{"formula": "clean Al(111) surface after uptake of 10.9 S atoms/nm²", "case": "removal of one surface atom as Al(g), 0.83 nm² surface cell", "xc": "RPBE//r2SCAN+rVV10", "remark": "not checked against measurements; a rebuilt layer, which a real surface needn't reach; an upper bound", "ΔE_rem (minimum over sites found, any ligands supplied by the surface) [eV]": 3.75}
{"formula": "clean Ir(111) surface after uptake of 3.9 I atoms/nm²", "case": "removal of one surface atom as Ir(g), 0.76 nm² surface cell", "xc": "r2SCAN+rVV10", "remark": "not checked against measurements; an upper bound", "ΔE_rem (minimum over sites found, any ligands supplied by the surface) [eV]": 8.70}
{"formula": "H-terminated Si(110) (one H per top Si atom) with 4.8 HF per nm² adsorbed", "case": "removal of one surface atom as SiF4(g), 1.25 nm² surface cell", "xc": "RPBE//r2SCAN+rVV10", "remark": "not checked against measurements; a rebuilt layer, which a real surface needn't reach; an upper bound", "ΔE_rem (minimum over sites found, any ligands supplied by the surface) [eV]": 1.62}
{"formula": "restructured amorphous Al2O3 surface bearing OH groups following uptake of 7.2 HF per nm²", "case": "removal of one surface atom as AlF3(g), 1.11 nm² surface cell", "xc": "r2SCAN+rVV10", "remark": "not checked against measurements; a rebuilt layer, which a real surface needn't reach; an upper bound; one patch of a glass that a learned potential made", "ΔE_rem (minimum over sites found, any ligands supplied by the surface) [eV]": 3.34}
{"formula": "Si0.5Ge0.5(100)-(2×1), one H per dimer atom, with 4.9 HF nm⁻² adsorbed", "case": "removal of one surface atom as SiF4(g), 1.23 nm² surface cell", "xc": "rev-vdW-DF2//r2SCAN+rVV10", "remark": "not checked against measurements; a rebuilt layer, which a real surface needn't reach; an upper bound; one random arrangement of the alloy", "ΔE_rem (minimum over sites found, any ligands supplied by the surface) [eV]": 1.88}
{"formula": "rearranged form of bare monoclinic HfO2(001), after adsorbing 5.7 HBr per nm²", "case": "removal of one surface atom as HfBr4(g), 1.05 nm² cell", "xc": "r2SCAN+rVV10", "remark": "not checked against measurements; a rebuilt layer, which a real surface needn't reach; an upper bound", "ΔE_rem (minimum over sites found, any ligands supplied by the surface) [eV]": 4.06}
{"formula": "monolayer MoS2, after adsorbing 1.4 H per nm²", "case": "removal of one surface atom as H2S(g), 1.40 nm² cell", "xc": "r2SCAN+rVV10", "remark": "not checked against measurements; an upper bound", "ΔE_rem (minimum over sites found, any ligands supplied by the surface) [eV]": -0.12}
{"formula": "initially bare amorphous InGaZnO4, after adsorbing 7.7 HF per nm²", "case": "removal of one surface atom as ZnF2(g), 1.16 nm² cell", "xc": "HSE06//r2SCAN+rVV10", "remark": "not checked against measurements; a rebuilt layer, which a real surface needn't reach; an upper bound; one patch of a glass that a learned potential made", "ΔE_rem (minimum over sites found, any ligands supplied by the surface) [eV]": 3.11}